1. triclinic KZn7Pd7NbF48 (P1, #1): r²SCAN0 density 4.65 g/cm³
2. Ni6OsPt8Zn (I4/mmm): r²SCAN density 16.73 g/cm³, energy above competing phases 53 meV/atom, cohesive energy 5.32 eV/atom, states at Fermi level 0.82 per eV per atom
3. trigonal GeSi3As (P-3m1, #164): r²SCAN+D4 density 3.72 g/cm³, energy above competing phases 76 meV/atom, states at Fermi level 0.14 per eV per atom
4. monoclinic Ti2Te3S (Pm, #6): r²SCAN+rVV10 density 5.48 g/cm³, energy above competing phases 18 meV/atom, cohesive energy 4.40 eV/atom, states at Fermi level 0.31 per eV per atom
5. Ba24In16P31Cl (P1): r²SCAN density 4.62 g/cm³, energy above competing phases 18 meV/atom, cohesive energy 3.73 eV/atom
6. orthorhombic CsTa26Nb4S4 (Fmmm, #69): r²SCAN density 13.03 g/cm³, energy above competing phases 64 meV/atom, cohesive energy 7.25 eV/atom, states at Fermi level 0.92 per eV per atom
7. monoclinic YCuO3 (C2, #5): r²SCAN+U density 5.36 g/cm³, energy above competing phases 113 meV/atom, states at Fermi level 0.06 per eV per atom
8. orthorhombic CsRb2SeF (Pna21, #33): r²SCAN density 3.94 g/cm³, energy above competing phases 17 meV/atom, cohesive energy 3.01 eV/atom
9. tetragonal RbZnSb (P4/nmm, #129): r²SCAN+rVV10 density 4.98 g/cm³, cohesive energy 2.21 eV/atom, states at Fermi level 0.142 per eV per atom
10. orthorhombic Ba10CuB5N12 (Pnnm, #58): r²SCAN+rVV10 density 5.06 g/cm³, cohesive energy 5.25 eV/atom
11. cubic Ti6RhIn (Pm-3, #200): r²SCAN density 6.22 g/cm³, energy above competing phases 70 meV/atom, cohesive energy 4.76 eV/atom, states at Fermi level 0.79 per eV per atom
12. Ti25Mo5N29 (P4/m): r²SCAN density 6.07 g/cm³, energy above competing phases 20 meV/atom, cohesive energy 6.52 eV/atom, states at Fermi level 0.40 per eV per atom
13. monoclinic copper(I) vanadate (C2/c, #15): r²SCAN+U density 5.53 g/cm³, energy above competing phases 36 meV/atom
14. monoclinic ScTi3Sn7SbO16 (C2/m, #12): r²SCAN density 5.31 g/cm³, cohesive energy 5.40 eV/atom
15. tetragonal Zr2Ge2SbTe (P4/nmm, #129): r²SCAN density 7.43 g/cm³, cohesive energy 4.74 eV/atom, states at Fermi level 0.288 per eV per atom
16. triclinic Sr3SnNb8O24 (P-1, #2): r²SCAN density 5.24 g/cm³, energy above competing phases 16 meV/atom, cohesive energy 6.54 eV/atom